HSE06 gives PtPd2Au (P4/mmm, no. 123) (remark: without LO-TO splitting) a highest-frequency Γ mode without LO–TO splitting of 202 cm^-1. r2SCAN predicts that AgInSn2 (P4/mmm, no. 123) (+6.75% shear strain between [100] and [001]) (remark: without LO-TO splitting) has a highest-frequency Γ mode without LO–TO splitting of 108 cm^-1. rigid-ion Morse (force field) gives Ca4Sc6O13 (I-43m) (remark: without LO-TO splitting) a highest-frequency Γ mode without LO–TO splitting of 776 cm^-1. PBEsol gives BeZnS2 (P-4m2) (+3% biaxial strain in the (001) plane, other dimensions held) (remark: without LO-TO splitting) a highest-frequency Γ mode without LO–TO splitting of 527 cm^-1.